Rb2UOs3O12 (C2); r2SCAN; electrons per atom (filled shells, Rb 4p) 6.0; band centre from the Fermi level (filled shells, Rb 4p) -10.71 eV; electrons per atom (filled shells, U 6d) 1.7; band centre from the Fermi level (filled shells, U 6d) -4.81 eV; electrons per atom (filled shells, U 5f) 2.5; band centre from the Fermi level (filled shells, U 5f) -3.05 eV
Sc4Cd3Al (P4/mmm); r2SCAN; colour CIELAB (L*) 77; colour CIELAB (a*) 1; colour CIELAB (b*) 5; colour CIELAB (C*) 5
SrMg2InSi (I4mm); r2SCAN; field gradient Vzz (Sr) 1.94 ×10²¹ V/m²; field gradient's asymmetry (Sr) 0.00; quadrupole coupling size (Sr) 14.3 MHz; highest NQR line (Sr) 2.38 MHz; field gradient Vzz (Mg) -0.66 ×10²¹ V/m²; field gradient's asymmetry (Mg) 0.99
BaPtAl4 (Pmma); r2SCAN; unscreened plasma energy of free electrons 3.06 eV; least unscreened plasma energy over polarisations 2.42 eV; lowest plasmon 12.65 eV; sunlight absorbed by an opaque piece 45 %; daylight through a 10 nm film 21 %; width of hyperbolic range 0.00 eV
Au4Sn5Bi (Immm); r2SCAN; electrons per atom (filled shells, Bi 6s) 1.9; band centre from the Fermi level (filled shells, Bi 6s) -10.94 eV; electrons per atom (filled shells, Bi 6p) 3.2; band centre from the Fermi level (filled shells, Bi 6p) -2.58 eV
K2VBr4 (Cmmm); r2SCAN+U+rVV10; hole mass (along c) 3.8 m_e; hole mass (along b) 7.3 m_e; hole mass (along a) 12 m_e
PdSe2O5 (C2/c); r2SCAN+rVV10; elastic constant (C46) -2.7 GPa
BaAg2GaTe4 (I-42m); r2SCAN+rVV10; field gradient Vzz (Ga) 1.36 ×10²¹ V/m²; field gradient's asymmetry (Ga) 0.00; quadrupole coupling size (Ga) 5.64 MHz; highest NQR line (Ga) 2.82 MHz; field gradient Vzz (Te) -38.0 ×10²¹ V/m²; field gradient's asymmetry (Te) 0.03